Simulation summary

Formula  Symmetry  Functional  Magnetic moment [μB per atom]
monoclinic Mn3Cl8  P2, No. 3  r2SCAN+rVV10  0.3
triclinic Sn2NaF5  P-1, No. 2  r2SCAN+rVV10  0.0
orthorhombic ordered Hf0.5Zr0.5B  Amm2, No. 38  r2SCAN meta-GGA  0.0
ZnGeN2  P-4m2  HSE06 hybrid DFT  0.0
hexagonal Nb3Hg4S6  P-62m, No. 189  r2SCAN meta-GGA  0.0
monoclinic BeBaB2O5  C2, No. 5  r2SCAN+rVV10  0.0
1T-TiSeS  P3m1  r2SCAN+rVV10  0.0
Cs2LiInF6  Fm-3m  HSE06 hybrid DFT  0.0
cubic PdV4Nb3  Im-3m, No. 229  r2SCAN+rVV10  0.0
Y2GeTe7  Pm  r2SCAN+D4  0.0
hexagonal CuYbSb  P6_3/mmc, No. 194  r2SCAN meta-GGA  0.0
hexagonal TaSnS2  P6_3/mmc, No. 194  vdW-DF-cx  0.0
NaB2  P6/mmm  r2SCAN meta-GGA  0.0
KCa3N  P63/mmc  r2SCAN+rVV10  0.0
hexagonal Al3Mn2Th  P6/mmm, No. 191  r2SCAN meta-GGA  1.1
MoO3·H2O  P21/c  r2SCAN+rVV10  0.0
UO2(SO4)  P42/m  r2SCAN meta-GGA  0.0
tetragonal Li2BH4Cl  I4_1/a, No. 88  rev-vdW-DF2  0.0
trigonal HgLaNaI6  P3, No. 143  DFT (PBE)  0.0
O3-ScNaO2  -  r2SCAN meta-GGA  0.0
monoclinic ordered GeTe0.5Se0.5  Cm, No. 8  rev-vdW-DF2  0.0
orthorhombic BiAcTe  Pnma, No. 62  r2SCAN meta-GGA  0.0
NbOCl3  P-421m  r2SCAN+rVV10  0.0
trigonal MgN6  P-3m1, No. 164  r2SCAN+rVV10  0.0
tetragonal CuSc2H  I-4m2, No. 119  r2SCAN meta-GGA  0.1
orthorhombic RhSc3C4  Immm, No. 71  r2SCAN+rVV10  0.0
monoclinic Y4Nb3O16As  C2, No. 5  r2SCAN+rVV10  0.0
cubic ordered CaMg0.5Hg0.5  Fm-3m, No. 225  DFT (PBEsol)  0.0
Zr2SiAsSe2  P-4m2  r2SCAN+rVV10  0.0
tetragonal AgLiCs2Br4  P-4m2, No. 115  r2SCAN meta-GGA  0.0
filled skutterudite Ru4LaSb12  -  r2SCAN meta-GGA  0.0
tetragonal Be3As2  P4_2/nmc, No. 137  r2SCAN meta-GGA  0.0